Task: estimate the r²SCAN result for tetragonal intermetallic CaPtAuAl<sub>2</sub> (space group #107).
Answer: E<sub>form</sub> -0.90 eV per atom

Q: What does r²SCAN give for tetragonal intermetallic Fe<sub>3</sub>Co<sub>2</sub> (space group #123) (remark: metallic, and in good metals electrons carry most of the heat)?
A: The K/G is 1.84, the longitudinal wave speed c<sub>L</sub> is 6.40 km/s, the transverse acoustic velocity is 3.60 km/s, the average acoustic velocity is 4.00 km/s, the T<sub>D</sub> is 528 K and the theoretical minimum κ<sub>L</sub> is 1.5 W/mK.

Q: What does r²SCAN+rVV10 give for K8Sb2Po (space group Immm)?
A: The m<sub>e</sub>* (DOS) is 0.18 m_0, the effective density of states at the conduction band edge at 300 K is 2e+18 cm^-3, the energy distance from the lowest conduction band to the next is 1.08 eV, the hole effective mass is 3.3 m_0, the effective hole mass for density of states calculations is 5.7 m_0 and the valence band effective density of states N<sub>v</sub> at 300 K is 3.4e+20 cm^-3.

Task: estimate the r²SCAN+SOC result for C24H18Cl2N4O2 (space group P-1).
Answer: valence-band spin-splitting energy 0.00 meV, k-linear spin-splitting coefficient of the valence band 0.00 eV Å, conduction-band spin splitting 0.00 meV and spin-splitting strength α in the conduction band 0.00 eV Å